Calculated properties

HSE predicts that a (100) slab of hafnium chromium silicide Hf2CrSi2 in P4/mbm (t_film = 6.4 Å) (remark: doubtful: it includes the strain energy of another functional's geometry) has a surface energy per unit area of 1.8 J m-2.